At the transition-state theory on r2SCAN+rVV10 level, the reaction SiH2Cl* → SiH2* + Cl* (decomposition of an adsorbed fragment; the group's Cl moves to a surface Si atom that is three or more bonds from its site, and its Si atom bonds to a surface Si atom that is two bonds from its site) at the two atoms of one dimer (Si-SiH2Cl and Si-Cl) on otherwise clean Si(001)-2×1 with an in-plane strain of +3.0% (2.51 nm² cell) (remark: this method missed its lab check on barriers; a bare dimer is flat rather than buckled in some state; on this stretched face a flat dimer may be lower; the path was followed in a higher electronic state) shows a common logarithm of the rate constant in s⁻¹ for going from an intermediate over the barrier at 400 °C of 5.8, a common logarithm of the rate constant in s⁻¹ for going from an intermediate over the barrier at 600 °C of 7.2, a common logarithm of the rate constant in s⁻¹ for going from an intermediate over the barrier at 800 °C of 8.1 and a common logarithm of the rate constant in s⁻¹ for going from an intermediate over the barrier at 1000 °C of 8.7.
According to transition-state theory on r2SCAN+rVV10, the reaction F* + H* → HF(g) (recombinative desorption) at an atom of a step's edge and a top atom bonded to it (Si-F and C-H) on 4H-SiC(000-1) with bilayer-height steps and H termination away from the reaction site (2.62 nm² cell) (remark: this method missed its lab check on barriers; the products lie above the transition state; the saddle may be that of another motion) has a log₁₀ of the first-order rate constant for barrier crossing at 1100 °C, in s⁻¹ of -0.7, a log₁₀ of the first-order rate constant for barrier crossing at 1350 °C, in s⁻¹ of 1.7 and a log₁₀ of the first-order rate constant for barrier crossing at 1600 °C, in s⁻¹ of 3.4.
At the transition-state theory on rev-vdW-DF2//r2SCAN+rVV10 level, the reaction N-AlEt2* + NH3 → N-AlEt(NH2)* + C2H6 (co-reactant's ligand exchange; following N-H* + AlEt3 → N-AlEt2* + C2H6; the grafted Al is bonded to one N and two NH2 of the surface) on β-phase Si$_{3}$N$_{4}$(0001) with surface group densities of 6.0 nm⁻² (NH$_{2}$) and 6.0 nm⁻² (NH) (1.50 nm² cell) (remark: r2SCAN+rVV10 missed its lab check on barriers; a higher saddle may lie on the way; a lower path may exist) shows a common logarithm of the rate constant in s⁻¹ for the adsorbed reactant to cross the barrier at 300 °C of -2.4 and a common logarithm of the rate constant in s⁻¹ for the adsorbed reactant to cross the barrier at 400 °C of -0.3.
According to transition-state theory on RPBE//r2SCAN+rVV10, the reaction O-Si(nPr)(OMe)2* + H2O → O-Si(nPr)(OH)(OMe)* + MeOH (co-reactant's ligand exchange; following O-H* + Si(nPr)(OMe)3 → O-Si(nPr)(OMe)2* + MeOH; the grafted Si is bonded to one O of the surface) on α-cristobalite SiO2(101) with 4.9 single silanols per nm² (1.63 nm² cell) (remark: r2SCAN+rVV10 missed its lab check on barriers; a higher saddle may lie on the way) has a common logarithm of the rate constant in s⁻¹ for the adsorbed reactant to cross the barrier at 300 °C of -1.3 and a common logarithm of the rate constant in s⁻¹ for the adsorbed reactant to cross the barrier at 400 °C of 0.6.
According to transition-state theory on r2SCAN+rVV10, the reaction Si3H8(g) → SiH(SiH3)2* + H* (dissociative adsorption) at the two atoms of one dimer (bare Ge and bare Ge) on otherwise hydrogen-covered silicon (001)-(2×1) surface (2.36 nm² cell) (remark: this method missed its lab check on barriers) has a common logarithm of the rate constant in s⁻¹ for the adsorbed reactant to cross the barrier at 800 °C of 10.2 and a common logarithm of the rate constant in s⁻¹ for the adsorbed reactant to cross the barrier at 1000 °C of 10.5.
According to transition-state theory on HSE06-D3(BJ)//r2SCAN+rVV10 with a ωB97M-V cluster correction, the reaction Cl* + H* → HCl(g) (recombinative desorption) with one atom from each of two neighbouring top atoms that aren't dimerised (GeH-Cl and GeH-H) on otherwise H-covered Ge(001)-2×1 (2.56 nm² cell) (remark: r2SCAN+rVV10 missed its lab check on barriers; a lower path may exist) has a log₁₀ of the first-order rate constant for barrier crossing at 300 °C, in s⁻¹ of -6.0, a log₁₀ of the first-order rate constant for barrier crossing at 400 °C, in s⁻¹ of -3.2 and a log₁₀ of the first-order rate constant for barrier crossing at 500 °C, in s⁻¹ of -1.0.
According to transition-state theory on r2SCAN+rVV10, the reaction O-H* + HfCp(NMe2)3 → O-Hf(C5H5)(NMe2)2* + HNMe2 (first ligand exchange) on hydroxylated monoclinic ZrO2(001), with 7.5 bridging OH per nm² (1.07 nm² cell) (remark: this method missed its lab check on barriers; crowded by its periodic images) has a lg(k/s⁻¹) for passage over the barrier from the adsorbed state at 100 °C of 9.8, a lg(k/s⁻¹) for passage over the barrier from the adsorbed state at 200 °C of 10.2, a lg(k/s⁻¹) for passage over the barrier from the adsorbed state at 300 °C of 10.5 and a lg(k/s⁻¹) for passage over the barrier from the adsorbed state at 400 °C of 10.7.
According to transition-state theory on rev-vdW-DF2//r2SCAN+rVV10, the etch step *WO2F + *F → WO2F2(g) (the W is an adatom, and takes F from the terrace) on W(110) with 8.0 F/nm² on the terrace (1.13 nm² cell) (remark: not checked against measurements; the products lie above the transition state; the saddle may be that of another motion) has a log10 of the rate constant for crossing the barrier from the initial state, in s⁻¹, at 25 °C of 9.0, a log10 of the rate constant for crossing the barrier from the initial state, in s⁻¹, at 250 °C of 10.7 and a log10 of the rate constant for crossing the barrier from the initial state, in s⁻¹, at 600 °C of 11.6.